Relaxed structures from a DFT study of SiH2Cl2 adsorbed on Si-terminated Mo3Si(110) precovered with 8.9 Cl per nm²

They can include metastable forms and reference structures, such as a clean host or a free molecule. Learned potentials proposed many of the starting structures, and made any amorphous part.

A slab (Cl14H2Mo48Si25), relaxed in rev-vdW-DF2 with the first 32 atoms held:
89
Lattice="11.9807 0 0 -3.9936 11.2955 0 0 0 27.5" pbc="T T F"
Si 5.99 0 6
Si 9.984 1.412 6
Si 1.997 2.824 6
Si 5.99 4.236 6
Si -1.997 5.648 6
Si 1.997 7.06 6
Si 5.99 8.472 6
Si -1.997 9.884 6
Mo 0.499 0.706 6.865
Mo 3.494 0.706 6.865
Mo -0.499 3.53 6.865
Mo 8.486 3.53 6.865
Mo 4.493 6.354 6.865
Mo 7.488 6.354 6.865
Mo 0.499 9.178 6.865
Mo 3.494 9.178 6.865
Mo 7.987 0.706 7.729
Mo 5.99 2.118 7.729
Mo 3.994 3.53 7.729
Mo 1.997 4.942 7.729
Mo 0 6.354 7.729
Mo -1.997 7.766 7.729
Mo 7.987 9.178 7.729
Mo 5.99 10.589 7.729
Mo 1.498 2.118 8.594
Mo 10.483 2.118 8.594
Mo 6.489 4.942 8.594
Mo 9.485 4.942 8.594
Mo 2.496 7.766 8.594
Mo 5.491 7.766 8.594
Mo -1.498 10.589 8.594
Mo 1.498 10.589 8.594
Si 11.957 0.012 9.448
Si 4.004 1.416 9.447
Si 8.01 2.802 9.405
Si 0.012 4.262 9.417
Si 3.97 5.66 9.449
Si 7.997 7.064 9.447
Si 0.023 8.45 9.405
Si 4.005 9.909 9.417
Mo 6.553 0.791 10.344
Mo 5.445 3.489 10.313
Mo 2.535 3.582 10.333
Mo -1.433 6.439 10.343
Mo -2.542 9.137 10.313
Mo 6.529 9.23 10.335
Mo 9.438 0.627 10.443
Mo 1.452 6.276 10.444
Mo 1.995 0.702 11.133
Mo 0.041 2.149 11.128
Mo 10.004 3.554 11.086
Mo 7.953 4.931 11.083
Mo 5.989 6.349 11.133
Mo 4.034 7.795 11.127
Mo 2.016 9.201 11.086
Mo -0.034 10.579 11.083
Mo 4.43 2.076 12.037
Mo 7.599 2.378 12.008
Mo 8.424 7.722 12.036
Mo -0.389 8.023 12.009
Mo 3.612 5.002 12.053
Mo 7.607 10.653 12.05
Mo 0.311 4.685 12.156
Mo 4.301 10.331 12.154
Si 9.91 5.622 12.636
Si 1.921 11.269 12.637
Si 10.059 1.502 12.751
Si 2.052 2.771 12.843
Si 2.072 7.152 12.754
Si 6.046 8.417 12.842
Si 5.97 4.231 12.861
Si -2.016 9.878 12.859
Cl 11.16 0.368 14.336
Cl 8.646 2.366 14.302
Cl 3.182 6.031 14.339
Cl 0.666 8.021 14.308
Cl 5.138 0.881 14.405
Cl 9.134 6.527 14.406
Cl 0.065 4.792 14.493
Cl 4.051 10.433 14.487
Cl 2.095 2.371 14.898
Cl 6.167 4.492 14.938
Cl 6.103 8.04 14.9
Cl -1.828 10.137 14.935
H -0.919 2.76 16.545
Cl 9.135 0.938 17.691
Si 10.922 1.952 17.781
Cl 0.496 0.609 17.863
H 10.94 2.768 19.016

A slab (Cl14H2Mo48Si25), relaxed in rev-vdW-DF2 with the first 32 atoms held:
89
Lattice="11.9807 0 0 -3.9936 11.2955 0 0 0 27.5" pbc="T T F"
Si 5.99 0 6
Si 9.984 1.412 6
Si 1.997 2.824 6
Si 5.99 4.236 6
Si -1.997 5.648 6
Si 1.997 7.06 6
Si 5.99 8.472 6
Si -1.997 9.884 6
Mo 0.499 0.706 6.865
Mo 3.494 0.706 6.865
Mo -0.499 3.53 6.865
Mo 8.486 3.53 6.865
Mo 4.493 6.354 6.865
Mo 7.488 6.354 6.865
Mo 0.499 9.178 6.865
Mo 3.494 9.178 6.865
Mo 7.987 0.706 7.729
Mo 5.99 2.118 7.729
Mo 3.994 3.53 7.729
Mo 1.997 4.942 7.729
Mo 0 6.354 7.729
Mo -1.997 7.766 7.729
Mo 7.987 9.178 7.729
Mo 5.99 10.589 7.729
Mo 1.498 2.118 8.594
Mo 10.483 2.118 8.594
Mo 6.489 4.942 8.594
Mo 9.485 4.942 8.594
Mo 2.496 7.766 8.594
Mo 5.491 7.766 8.594
Mo -1.498 10.589 8.594
Mo 1.498 10.589 8.594
Si 4.005 1.421 9.423
Si 8.017 2.795 9.428
Si -0.013 4.221 9.449
Si 3.976 5.633 9.412
Si 7.992 7.076 9.398
Si -0.02 8.464 9.431
Si 4.016 9.928 9.414
Si -3.991 11.29 9.496
Mo 5.448 3.485 10.306
Mo 2.536 3.576 10.312
Mo 1.412 6.274 10.315
Mo -1.467 6.431 10.318
Mo 6.533 0.776 10.367
Mo -2.531 9.138 10.4
Mo 6.546 9.253 10.368
Mo 9.527 0.662 10.451
Mo 3.974 7.741 11.036
Mo 9.992 3.585 11.129
Mo 7.97 4.932 11.093
Mo 5.987 6.364 11.099
Mo 1.962 9.152 11.065
Mo 0.026 10.603 11.091
Mo 2.002 0.733 11.156
Mo 0.043 2.102 11.17
Mo 4.413 2.049 12.038
Mo 7.56 2.337 12.017
Mo 3.594 5.045 12.002
Mo 8.312 7.614 12.002
Mo 4.337 10.354 12.012
Mo 0.394 4.874 12.117
Mo -0.421 7.849 12.231
Mo 7.644 10.437 12.327
Si 1.997 7.104 12.656
Si 1.893 11.272 12.74
Si 2.122 2.876 12.822
Si 5.947 4.265 12.817
Si 9.878 5.752 12.762
Si 5.748 8.382 12.809
Si -1.692 10.155 12.914
Si 9.605 0.909 13.107
Cl 10.923 2.747 13.311
H -0.938 8.688 13.676
Cl 8.368 8.697 14.118
Cl 3.174 6.144 14.256
Cl 3.124 10.241 14.275
Cl 4.971 1.303 14.368
Cl 8.168 2.032 14.449
Cl 10.946 0.114 14.692
Cl 9.146 5.237 14.681
Si -0.248 7.253 14.694
Cl 0.337 5.155 14.767
Cl 1.892 2.558 14.888
Cl 5.964 4.53 14.904
Cl 5.517 8.112 14.885
Cl -1.443 10.67 14.956
H -1.457 7.281 15.549
Cl 1.128 8.178 15.952

A slab (Cl14H2Mo48Si25), relaxed in rev-vdW-DF2 with the first 32 atoms held:
89
Lattice="11.9807 0 0 -3.9936 11.2955 0 0 0 27.5" pbc="T T F"
Si 5.99 0 6
Si 9.984 1.412 6
Si 1.997 2.824 6
Si 5.99 4.236 6
Si -1.997 5.648 6
Si 1.997 7.06 6
Si 5.99 8.472 6
Si -1.997 9.884 6
Mo 0.499 0.706 6.865
Mo 3.494 0.706 6.865
Mo -0.499 3.53 6.865
Mo 8.486 3.53 6.865
Mo 4.493 6.354 6.865
Mo 7.488 6.354 6.865
Mo 0.499 9.178 6.865
Mo 3.494 9.178 6.865
Mo 7.987 0.706 7.729
Mo 5.99 2.118 7.729
Mo 3.994 3.53 7.729
Mo 1.997 4.942 7.729
Mo 0 6.354 7.729
Mo -1.997 7.766 7.729
Mo 7.987 9.178 7.729
Mo 5.99 10.589 7.729
Mo 1.498 2.118 8.594
Mo 10.483 2.118 8.594
Mo 6.489 4.942 8.594
Mo 9.485 4.942 8.594
Mo 2.496 7.766 8.594
Mo 5.491 7.766 8.594
Mo -1.498 10.589 8.594
Mo 1.498 10.589 8.594
Si 3.971 1.434 9.405
Si 7.976 2.82 9.448
Si 0.024 4.224 9.448
Si 3.982 5.622 9.417
Si 7.964 7.081 9.406
Si -0.01 8.467 9.447
Si 4.017 9.871 9.448
Si 7.976 11.27 9.417
Mo 6.535 0.747 10.313
Mo 9.446 0.654 10.331
Mo 5.427 3.445 10.345
Mo 1.458 6.301 10.335
Mo -1.451 6.395 10.313
Mo -2.56 9.092 10.343
Mo 2.543 3.608 10.444
Mo 6.536 9.256 10.444
Mo 1.977 0.683 11.087
Mo -0.04 2.088 11.127
Mo 9.986 3.535 11.132
Mo 8.022 4.952 11.084
Mo 5.971 6.33 11.087
Mo 3.953 7.735 11.126
Mo 1.998 9.182 11.131
Mo 0.034 10.6 11.082
Mo 4.381 1.859 12.01
Mo 7.551 2.158 12.037
Mo 8.376 7.508 12.01
Mo -0.437 7.809 12.036
Mo 0.38 4.878 12.052
Mo 4.376 10.532 12.051
Mo 3.686 5.2 12.156
Mo 7.677 10.847 12.157
Si 6.066 4.262 12.639
Si -1.923 9.91 12.636
Si 9.931 1.465 12.838
Si 1.923 2.733 12.754
Si 1.942 7.115 12.841
Si 5.918 8.379 12.752
Si 6.008 0.002 12.857
Si -1.976 5.652 12.86
Cl 3.333 1.868 14.31
Cl 0.82 3.859 14.339
Cl 7.321 7.515 14.31
Cl 4.8 9.496 14.331
Cl 6.839 3.346 14.405
Cl -1.147 9.004 14.406
Cl 3.939 5.105 14.491
Cl 7.92 10.748 14.496
Cl 9.887 1.878 14.89
Cl 9.809 5.395 14.938
Cl 1.888 7.502 14.897
Cl 1.822 11.031 14.93
H 5.946 10.938 17.121
Cl 7.673 1.292 17.844
Cl 3.726 9.218 17.802
Si 4.847 10.915 18.114
H 5.323 10.905 19.517

A slab (Cl14H2Mo48Si25), relaxed in rev-vdW-DF2 with the first 32 atoms held:
89
Lattice="11.9807 0 0 -3.9936 11.2955 0 0 0 27.5" pbc="T T F"
Si 5.99 0 6
Si 9.984 1.412 6
Si 1.997 2.824 6
Si 5.99 4.236 6
Si -1.997 5.648 6
Si 1.997 7.06 6
Si 5.99 8.472 6
Si -1.997 9.884 6
Mo 0.499 0.706 6.865
Mo 3.494 0.706 6.865
Mo -0.499 3.53 6.865
Mo 8.486 3.53 6.865
Mo 4.493 6.354 6.865
Mo 7.488 6.354 6.865
Mo 0.499 9.178 6.865
Mo 3.494 9.178 6.865
Mo 7.987 0.706 7.729
Mo 5.99 2.118 7.729
Mo 3.994 3.53 7.729
Mo 1.997 4.942 7.729
Mo 0 6.354 7.729
Mo -1.997 7.766 7.729
Mo 7.987 9.178 7.729
Mo 5.99 10.589 7.729
Mo 1.498 2.118 8.594
Mo 10.483 2.118 8.594
Mo 6.489 4.942 8.594
Mo 9.485 4.942 8.594
Mo 2.496 7.766 8.594
Mo 5.491 7.766 8.594
Mo -1.498 10.589 8.594
Mo 1.498 10.589 8.594
Si 4.002 1.433 9.427
Si 7.984 2.849 9.43
Si 0.002 4.253 9.423
Si -0.001 8.454 9.423
Si 3.997 9.859 9.43
Si 7.979 11.274 9.427
Si 3.994 5.646 9.452
Si 7.986 7.061 9.452
Mo 9.428 0.614 10.265
Mo 6.545 0.798 10.264
Mo 2.526 3.57 10.328
Mo -2.526 9.138 10.327
Mo 5.42 3.453 10.365
Mo 1.484 6.33 10.38
Mo -1.484 6.378 10.38
Mo 6.561 9.254 10.365
Mo 1.997 0.706 11.142
Mo -0.003 2.082 11.092
Mo 9.96 3.492 11.091
Mo 7.941 4.939 11.136
Mo 5.99 6.354 11.147
Mo 4.04 7.769 11.136
Mo 2.021 9.215 11.091
Mo 0.003 10.625 11.092
Mo 0.358 4.758 12.008
Mo -0.357 7.95 12.008
Mo 3.533 5.022 12.07
Mo 8.447 7.686 12.07
Mo 4.328 1.954 12.215
Mo 7.559 2.184 12.221
Mo 4.422 10.523 12.218
Mo 7.653 10.753 12.214
Si 5.973 0.08 12.561
Si 10.002 1.331 12.561
Si 1.879 2.788 12.825
Si 5.843 4.273 12.823
Si 6.137 8.435 12.823
Si -1.88 9.919 12.825
Si -1.723 6.083 13
Si 1.723 6.626 13.002
Cl 8.857 4.113 13.315
Cl 3.119 8.59 13.316
H 7.143 2.124 13.977
H 4.835 10.581 13.977
Si 7.988 0.705 14.311
Cl -0.498 4.858 14.447
Cl 0.493 7.849 14.449
Cl 3.078 5.67 14.536
Cl 8.901 7.035 14.535
Cl 4.37 1.99 14.55
Cl 7.609 10.717 14.55
Cl 1.322 2.415 14.813
Cl -1.323 10.294 14.813
Cl 6.224 4.641 14.861
Cl 5.756 8.066 14.861
Cl 9.368 1.546 15.627
Cl 2.608 11.158 15.62

A slab (Cl14H2Mo48Si25), relaxed in rev-vdW-DF2 with the first 32 atoms held:
89
Lattice="11.9807 0 0 -3.9936 11.2955 0 0 0 27.5" pbc="T T F"
Si 5.99 0 6
Si 9.984 1.412 6
Si 1.997 2.824 6
Si 5.99 4.236 6
Si -1.997 5.648 6
Si 1.997 7.06 6
Si 5.99 8.472 6
Si -1.997 9.884 6
Mo 0.499 0.706 6.865
Mo 3.494 0.706 6.865
Mo -0.499 3.53 6.865
Mo 8.486 3.53 6.865
Mo 4.493 6.354 6.865
Mo 7.488 6.354 6.865
Mo 0.499 9.178 6.865
Mo 3.494 9.178 6.865
Mo 7.987 0.706 7.729
Mo 5.99 2.118 7.729
Mo 3.994 3.53 7.729
Mo 1.997 4.942 7.729
Mo 0 6.354 7.729
Mo -1.997 7.766 7.729
Mo 7.987 9.178 7.729
Mo 5.99 10.589 7.729
Mo 1.498 2.118 8.594
Mo 10.483 2.118 8.594
Mo 6.489 4.942 8.594
Mo 9.485 4.942 8.594
Mo 2.496 7.766 8.594
Mo 5.491 7.766 8.594
Mo -1.498 10.589 8.594
Mo 1.498 10.589 8.594
Si 3.971 1.434 9.405
Si 7.976 2.82 9.447
Si 0.024 4.224 9.448
Si 3.982 5.622 9.417
Si 7.964 7.081 9.406
Si -0.01 8.467 9.447
Si 4.017 9.871 9.448
Si 7.976 11.27 9.417
Mo 6.535 0.747 10.313
Mo 9.445 0.654 10.331
Mo 5.427 3.445 10.345
Mo 1.458 6.301 10.335
Mo -1.452 6.395 10.313
Mo -2.56 9.092 10.343
Mo 2.543 3.608 10.444
Mo 6.536 9.256 10.444
Mo 1.977 0.683 11.087
Mo -0.04 2.088 11.126
Mo 9.986 3.535 11.131
Mo 8.022 4.952 11.084
Mo 5.971 6.33 11.087
Mo 3.953 7.736 11.126
Mo 1.998 9.182 11.131
Mo 0.034 10.6 11.082
Mo 4.381 1.859 12.01
Mo 7.551 2.159 12.037
Mo 8.376 7.508 12.01
Mo -0.437 7.809 12.036
Mo 0.38 4.878 12.052
Mo 4.376 10.532 12.052
Mo 3.686 5.201 12.156
Mo 7.676 10.847 12.157
Si 6.066 4.262 12.638
Si -1.923 9.91 12.636
Si 9.931 1.466 12.838
Si 1.923 2.733 12.754
Si 1.942 7.115 12.842
Si 5.917 8.38 12.752
Si 6.008 0.002 12.857
Si -1.976 5.653 12.86
Cl 3.333 1.868 14.309
Cl 0.819 3.86 14.339
Cl 7.32 7.516 14.31
Cl 4.8 9.498 14.333
Cl 6.839 3.346 14.405
Cl -1.147 9.004 14.406
Cl 3.939 5.105 14.491
Cl 7.92 10.749 14.496
Cl 9.888 1.881 14.889
Cl 9.809 5.396 14.938
Cl 1.889 7.503 14.898
Cl 1.82 11.032 14.929
H 5.902 11.001 17.137
Cl 7.637 1.382 17.826
Cl 3.662 9.307 17.817
Si 4.794 10.998 18.121
H 5.259 10.999 19.528

A slab (Cl12Mo48Si24), relaxed in rev-vdW-DF2 with the first 32 atoms held:
84
Lattice="11.9807 0 0 -3.9936 11.2955 0 0 0 27.5" pbc="T T F"
Si 5.99 0 6
Si 9.984 1.412 6
Si 1.997 2.824 6
Si 5.99 4.236 6
Si -1.997 5.648 6
Si 1.997 7.06 6
Si 5.99 8.472 6
Si -1.997 9.884 6
Mo 0.499 0.706 6.865
Mo 3.494 0.706 6.865
Mo -0.499 3.53 6.865
Mo 8.486 3.53 6.865
Mo 4.493 6.354 6.865
Mo 7.488 6.354 6.865
Mo 0.499 9.178 6.865
Mo 3.494 9.178 6.865
Mo 7.987 0.706 7.729
Mo 5.99 2.118 7.729
Mo 3.994 3.53 7.729
Mo 1.997 4.942 7.729
Mo 0 6.354 7.729
Mo -1.997 7.766 7.729
Mo 7.987 9.178 7.729
Mo 5.99 10.589 7.729
Mo 1.498 2.118 8.594
Mo 10.483 2.118 8.594
Mo 6.489 4.942 8.594
Mo 9.485 4.942 8.594
Mo 2.496 7.766 8.594
Mo 5.491 7.766 8.594
Mo -1.498 10.589 8.594
Mo 1.498 10.589 8.594
Si 11.957 0.012 9.448
Si 4.004 1.416 9.447
Si 8.01 2.802 9.405
Si 0.012 4.262 9.417
Si 3.97 5.66 9.448
Si 7.997 7.064 9.447
Si 0.023 8.45 9.405
Si 4.005 9.909 9.417
Mo 6.554 0.792 10.343
Mo 5.445 3.489 10.312
Mo 2.535 3.582 10.333
Mo -1.433 6.439 10.344
Mo -2.542 9.137 10.313
Mo 6.529 9.23 10.334
Mo 9.438 0.628 10.443
Mo 1.452 6.275 10.444
Mo 1.995 0.702 11.133
Mo 0.04 2.148 11.128
Mo 10.004 3.553 11.087
Mo 7.953 4.931 11.083
Mo 5.989 6.349 11.133
Mo 4.034 7.796 11.127
Mo 2.016 9.201 11.086
Mo -0.035 10.579 11.083
Mo 4.43 2.076 12.037
Mo 7.598 2.376 12.009
Mo 8.424 7.722 12.036
Mo -0.388 8.025 12.01
Mo 3.612 5.002 12.052
Mo 7.606 10.652 12.052
Mo 0.31 4.684 12.156
Mo 4.302 10.331 12.155
Si 9.91 5.621 12.636
Si 1.922 11.269 12.636
Si 10.059 1.503 12.753
Si 2.052 2.77 12.842
Si 2.071 7.151 12.753
Si 6.045 8.418 12.841
Si 5.97 4.232 12.859
Si -2.018 9.879 12.859
Cl 11.162 0.375 14.338
Cl 8.651 2.368 14.307
Cl 3.179 6.03 14.337
Cl 0.664 8.019 14.307
Cl 5.137 0.882 14.403
Cl 9.133 6.531 14.403
Cl 0.061 4.787 14.49
Cl 4.048 10.43 14.489
Cl 2.098 2.377 14.899
Cl 6.165 4.494 14.936
Cl 6.099 8.034 14.899
Cl -1.824 10.138 14.936
